Relaxed structures from a DFT study of SiH3SiH2SiH2 adsorbed on Si-terminated tetragonal MoSi2(112) precovered with 2.4 (CH3)3CN per nm²

They can include metastable forms and reference structures, such as a clean host or a free molecule. Learned potentials proposed many of the starting structures, and made any amorphous part.

A slab (C16H43Mo32N4Si83), relaxed in rev-vdW-DF2 with the first 64 atoms held:
178
Lattice="12.8556 0 0 -0.0108 12.8556 0 0 0 30" pbc="T T F"
Si 0.033 0.033 6
Si 6.461 0.033 6
Si 3.244 3.247 6
Si 9.672 3.247 6
Si 0.028 6.461 6
Si 6.456 6.461 6
Si 3.239 9.675 6
Si 9.667 9.675 6
Si 4.03 0.817 6.673
Si 10.458 0.817 6.673
Si 0.814 4.031 6.673
Si 7.242 4.031 6.673
Si 4.025 7.245 6.673
Si 10.453 7.245 6.673
Si 0.808 10.459 6.673
Si 7.236 10.459 6.673
Mo 1.63 1.631 7.321
Mo 8.058 1.631 7.321
Mo 4.841 4.845 7.321
Mo 11.269 4.845 7.321
Mo 1.624 8.059 7.321
Mo 8.052 8.059 7.321
Mo 4.836 11.273 7.321
Mo 11.263 11.273 7.321
Si 5.657 2.445 7.968
Si 12.085 2.445 7.968
Si 2.44 5.659 7.968
Si 8.868 5.659 7.968
Si 5.652 8.873 7.968
Si 12.079 8.873 7.968
Si 2.435 12.087 7.968
Si 8.863 12.087 7.968
Si 0.015 0.015 8.641
Si 6.443 0.015 8.641
Si 3.226 3.229 8.641
Si 9.654 3.229 8.641
Si 0.01 6.443 8.641
Si 6.438 6.443 8.641
Si 3.221 9.657 8.641
Si 9.649 9.657 8.641
Mo 4.042 0.829 9.289
Mo 10.47 0.829 9.289
Mo 0.826 4.043 9.289
Mo 7.253 4.043 9.289
Mo 4.037 7.257 9.289
Mo 10.465 7.257 9.289
Mo 0.82 10.471 9.289
Mo 7.248 10.471 9.289
Si 1.642 1.643 9.937
Si 8.069 1.643 9.937
Si 4.853 4.857 9.937
Si 11.281 4.857 9.937
Si 1.636 8.071 9.937
Si 8.064 8.071 9.937
Si 4.847 11.285 9.937
Si 11.275 11.285 9.937
Si 5.639 2.427 10.609
Si 12.066 2.427 10.609
Si 2.422 5.641 10.609
Si 8.85 5.641 10.609
Si 5.633 8.855 10.609
Si 12.061 8.855 10.609
Si 2.417 12.069 10.609
Si 8.845 12.069 10.609
Mo 0.021 0.017 11.292
Mo 6.452 0.019 11.284
Mo 3.234 3.229 11.276
Mo 9.661 3.234 11.289
Mo 0.015 6.443 11.314
Mo 6.445 6.444 11.292
Mo 3.226 9.662 11.288
Mo 9.648 9.663 11.283
Si 4.021 7.233 11.84
Si 4.026 0.798 11.857
Si 10.453 0.8 11.853
Si 0.81 4.043 11.87
Si 7.243 4.043 11.875
Si 10.451 7.24 11.886
Si 0.805 10.465 11.883
Si 7.235 10.471 11.889
Si 1.629 1.585 12.624
Si 8.058 1.595 12.629
Si 1.619 8.019 12.64
Si 8.059 8.024 12.644
Si 4.806 4.83 12.669
Si 11.233 4.846 12.705
Si 4.792 11.266 12.695
Si 11.223 11.264 12.704
Mo 5.636 2.419 13.15
Mo 12.064 2.423 13.16
Mo 2.435 5.61 13.183
Mo 8.839 5.641 13.215
Mo 5.634 8.859 13.161
Mo 12.065 8.857 13.153
Mo 2.398 12.05 13.193
Mo 8.829 12.061 13.201
Si 6.247 0.068 13.836
Si 6.284 6.517 13.832
Si 12.686 0.081 13.857
Si 3.265 3.212 13.869
Si 9.696 3.25 13.9
Si 12.691 6.508 13.92
Si 9.694 9.627 13.878
Si 3.236 9.655 13.9
Si 0.943 3.762 14.335
Si 7.349 3.776 14.339
Si 3.935 7.293 14.318
Si 3.948 0.835 14.373
Si 10.357 0.865 14.356
Si 0.894 10.225 14.375
Si 7.358 10.222 14.395
Si 10.411 7.22 14.563
N 0.957 5.487 14.935
N 7.272 5.499 14.934
N 7.284 11.977 14.944
N 0.87 11.967 14.95
H 8.451 1.285 16.22
H 8.136 7.726 16.172
H 0.968 7.822 16.195
H 2.229 1.157 16.292
H 0.475 1.502 16.305
H 6.68 1.519 16.281
H 3.214 4.882 16.355
C 1.176 5.656 16.429
C 7.286 5.734 16.433
H 6.381 7.716 16.427
C 0.958 12.238 16.446
C 7.311 12.29 16.435
H 2.627 7.274 16.526
H 9.432 5.352 16.607
H 5.119 5.653 16.561
H 3.026 11.556 16.569
H 9.406 11.726 16.614
H 5.135 12.411 16.593
C 1.262 0.855 16.724
C 7.516 0.929 16.684
C 7.323 7.233 16.727
H 11.66 12.522 16.668
H 2.007 3.665 16.849
H 5.907 4.073 16.823
H 11.877 5.846 16.773
C 1.566 7.096 16.764
Si 10.706 8.13 16.784
H 12.127 8.597 16.819
H 9.942 9.414 16.788
H 5.791 10.769 16.84
H 12.189 10.827 16.844
H 8.41 3.919 16.875
H 12.491 4.188 16.899
C 2.289 4.728 16.926
H 1.823 10.292 16.949
C 8.483 5.007 17.045
C 5.989 5.155 17.015
H 8.254 10.426 17.021
C 5.968 11.84 17.032
C 12.727 5.241 17.122
C 2.057 11.366 17.054
C 8.44 11.509 17.093
C 12.457 11.871 17.064
H 1.302 1.021 17.812
H 7.578 1.113 17.769
H 1.421 7.29 17.838
H 7.47 7.405 17.803
H 2.489 4.947 17.986
H 8.507 5.175 18.132
H 5.956 5.324 18.102
H 2.15 11.584 18.129
H 5.964 12.007 18.12
H 12.816 5.356 18.212
H 8.508 11.767 18.161
H 12.492 11.997 18.157
Si 10.388 7.432 19.025
H 10.705 6.003 19.338
H 8.991 7.679 19.512
H 0.388 8.614 19.811
H 11.482 10.252 19.998
Si 11.829 8.82 20.253
H 11.768 8.586 21.729

A slab (C16H43Mo32N4Si83), relaxed in rev-vdW-DF2 with the first 64 atoms held:
178
Lattice="12.8556 0 0 -0.0108 12.8556 0 0 0 30" pbc="T T F"
Si 0.033 0.033 6
Si 6.461 0.033 6
Si 3.244 3.247 6
Si 9.672 3.247 6
Si 0.028 6.461 6
Si 6.456 6.461 6
Si 3.239 9.675 6
Si 9.667 9.675 6
Si 4.03 0.817 6.673
Si 10.458 0.817 6.673
Si 0.814 4.031 6.673
Si 7.242 4.031 6.673
Si 4.025 7.245 6.673
Si 10.453 7.245 6.673
Si 0.808 10.459 6.673
Si 7.236 10.459 6.673
Mo 1.63 1.631 7.321
Mo 8.058 1.631 7.321
Mo 4.841 4.845 7.321
Mo 11.269 4.845 7.321
Mo 1.624 8.059 7.321
Mo 8.052 8.059 7.321
Mo 4.836 11.273 7.321
Mo 11.263 11.273 7.321
Si 5.657 2.445 7.968
Si 12.085 2.445 7.968
Si 2.44 5.659 7.968
Si 8.868 5.659 7.968
Si 5.652 8.873 7.968
Si 12.079 8.873 7.968
Si 2.435 12.087 7.968
Si 8.863 12.087 7.968
Si 0.015 0.015 8.641
Si 6.443 0.015 8.641
Si 3.226 3.229 8.641
Si 9.654 3.229 8.641
Si 0.01 6.443 8.641
Si 6.438 6.443 8.641
Si 3.221 9.657 8.641
Si 9.649 9.657 8.641
Mo 4.042 0.829 9.289
Mo 10.47 0.829 9.289
Mo 0.826 4.043 9.289
Mo 7.253 4.043 9.289
Mo 4.037 7.257 9.289
Mo 10.465 7.257 9.289
Mo 0.82 10.471 9.289
Mo 7.248 10.471 9.289
Si 1.642 1.643 9.937
Si 8.069 1.643 9.937
Si 4.853 4.857 9.937
Si 11.281 4.857 9.937
Si 1.636 8.071 9.937
Si 8.064 8.071 9.937
Si 4.847 11.285 9.937
Si 11.275 11.285 9.937
Si 5.639 2.427 10.609
Si 12.066 2.427 10.609
Si 2.422 5.641 10.609
Si 8.85 5.641 10.609
Si 5.633 8.855 10.609
Si 12.061 8.855 10.609
Si 2.417 12.069 10.609
Si 8.845 12.069 10.609
Mo 0.011 0.026 11.286
Mo 6.446 0.018 11.303
Mo 3.24 3.235 11.283
Mo 9.659 3.224 11.288
Mo 0.017 6.445 11.254
Mo 6.449 6.447 11.293
Mo 3.232 9.661 11.289
Mo 9.644 9.667 11.307
Si 4.019 0.838 11.889
Si 10.438 0.835 11.859
Si 0.8 4.022 11.857
Si 7.254 4.013 11.859
Si 4.023 7.243 11.865
Si 10.457 7.235 11.868
Si 7.25 10.432 11.863
Si 0.799 10.458 11.863
Si 4.845 4.801 12.631
Si 4.801 11.238 12.607
Si 11.249 11.24 12.641
Si 1.592 1.648 12.711
Si 8.035 1.615 12.706
Si 11.263 4.843 12.683
Si 1.595 8.038 12.678
Si 8.027 8.037 12.715
Mo 2.42 5.622 13.146
Mo 12.061 8.848 13.144
Mo 5.636 2.413 13.212
Mo 12.044 2.43 13.177
Mo 8.873 5.63 13.18
Mo 5.621 8.826 13.2
Mo 2.395 12.07 13.171
Mo 8.824 12.075 13.204
Si 0.031 6.453 13.817
Si 3.004 9.717 13.838
Si 0.046 0.031 13.89
Si 6.454 0.021 13.909
Si 3.05 3.275 13.861
Si 9.492 3.304 13.857
Si 6.461 6.459 13.895
Si 9.734 9.414 13.893
Si 10.587 0.614 14.316
Si 4.1 6.993 14.331
Si 7.036 10.548 14.308
Si 4.126 0.573 14.39
Si 0.782 4.019 14.377
Si 7.152 4.097 14.361
Si 0.644 10.507 14.385
Si 10.582 7.072 14.565
N 10.548 2.324 14.944
N 4.018 8.715 14.933
N 8.754 10.535 14.934
N 4.118 2.32 14.951
H 11.713 4.505 16.025
H 5.313 4.472 16.222
H 11.121 10.383 16.252
H 5.172 10.741 16.258
H 0.002 2.216 16.439
C 4.236 2.589 16.445
C 10.722 2.622 16.42
H 3.54 4.655 16.361
H 9.961 4.66 16.369
C 3.999 8.922 16.438
C 8.963 10.671 16.429
H 3.426 11.025 16.429
H 10.612 12.077 16.378
H 8.049 12.653 16.424
H 6.357 2.094 16.506
C 10.882 4.117 16.632
H 6.026 8.135 16.563
H 1.82 9.146 16.552
H 8.562 2.601 16.714
H 2.077 2.674 16.72
C 4.409 4.081 16.718
H 12.828 6.426 16.747
H 2.388 7.465 16.706
H 9.267 8.518 16.674
C 10.404 11.059 16.738
Si 11.577 7.265 16.767
C 4.26 10.391 16.765
H 5.285 0.726 16.909
H 11.867 0.804 16.876
H 2.76 1.035 16.904
H 12.089 8.667 16.907
H 7.588 9.052 16.86
C 5.424 1.815 17.017
C 11.951 1.897 16.971
H 4.769 6.957 16.992
C 2.617 8.51 16.968
H 6.963 11.36 16.978
C 8.003 11.718 16.997
H 9.373 1.067 17.137
C 2.936 2.104 17.105
C 5.059 8.018 17.069
C 8.63 9.322 17.071
C 9.465 2.158 17.163
H 11.113 4.301 17.691
H 4.512 4.247 17.802
H 10.581 11.034 17.825
H 4.382 10.524 17.851
H 12.066 2.136 18.039
H 8.261 11.927 18.047
H 5.527 2.037 18.09
H 5.179 8.257 18.137
H 2.592 8.606 18.065
H 2.986 2.253 18.195
H 9.516 2.473 18.217
H 8.764 9.371 18.161
H 9.366 5.979 18.83
Si 10.611 6.813 18.881
H 12.674 4.457 19.58
H 10.252 8.086 19.588
Si 12.251 5.757 20.19
H 0.602 6.639 20.253
H 11.804 5.481 21.59
